Calculated properties

Compound & Case & Theory & Remark & Isotropic component of the tin-119 hyperfine tensor [MHz] & ¹¹⁹Sn dipolar hyperfine coupling T (A∥ = a_iso + 2T) [MHz] \\
\hline
rutile tin(IV) oxide & Ga substitutional on Sn adjacent to a Sb substitutional on Sn, charge +1, spin 1/2, about Cs symmetry, nucleus: Sn with 6 O at 2.03 to 2.21 Å, 2.21 Å from the atom with the most spin & PBEsol on HSE06 geometries & the isotropic part lacks core polarization & 134 & 3.74 \\